DFT results

Task: estimate the DFT (PBEsol) result for SrLaCu2P2 (P-3m1) (on the lattice of SrLaPt2P2).
Answer: density of electronic states g(E) within roughly 0.2 eV on either side of the Fermi level 0.360 states/eV per atom, unscreened plasma energy averaged over polarisation directions 2.442 eV, intraband plasma frequency ωp (E ∥ ab) 2.924 eV, free-carrier plasma energy in the c direction 0.894 eV, orientation-averaged ρλ product 29.49 10⁻¹⁶ Ω m² and in-plane ρλ product 20.85 10⁻¹⁶ Ω m²

Task: estimate the PET-OMat-S (machine-learned potential) result for tetragonal In3NP2 (#119).
Answer: heat of formation -0.04 eV/atom

Task: estimate the HSE06 hybrid DFT result for FeSi-type RuSi (uniaxially strained by -1% along [110]).
Answer: wavenumber of the lowest-lying optical phonon at the Brillouin zone centre (negative if imaginary) 178.2 1/cm

Q: What does r2SCAN+SOC give for orthorhombic FeMn2Pd (#25) (external pressure of 4 GPa)?
A: The magnetic moment per atom is 2.80 μ_B/atom.

Task: estimate the r2SCAN+rVV10 result for orthorhombic CoIrLaV2 (#63).
Answer: heat of formation -0.25 eV/atom

Q: What does SevenNet-l3i5 (machine-learned potential) give for trigonal RuTa2 (#164)?
A: The energy per atom referenced to the I4/mmm structure is 82.40 meV per atom.

Q: What does rVV10 give for monoclinic S6TiZr2 (#12)?
A: The harmonic mean of the directional hole effective masses is 0.647 m_e, the isotropic shear modulus μ (Hill approximation) is 24.80 GPa, the Young's modulus (Voigt–Reuss–Hill average) is 61.67 GPa, the highest phonon frequency at q = 0 for the cell used in the calculation is 331.4 1/cm and the isotropic Poisson ratio (VRH) is 0.243.

Task: estimate the r2SCAN meta-GGA result for hexagonal Al3Hf3Si2Zn (#189).
Answer: heat of formation -0.49 eV/atom

Q: What does HSE06 hybrid DFT give for tetragonal GaNiTa (#107)?
A: The K0 is 192 GPa.

Q: What does PET-MAD-S 1.6 (machine-learned potential) give for triclinic Br3IPt2 (#1) (under biaxial strain of -1% in the (001) plane)?
A: The volume is 30.1 A^3/atom.

Q: What does DFT (PBEsol) give for orthorhombic O4SiTi (#26)?
A: The volume is 13.8 A^3/atom.

Q: What does PBEsol+DMFT give for orthorhombic CuNbPdRu (#47)?
A: The max. long-lived d moment (PM state) is 0.096 μB, the highest instantaneous on-site magnetic moment of the d electrons is 1.723 μB and the mass enhancement m*/m is 1.099.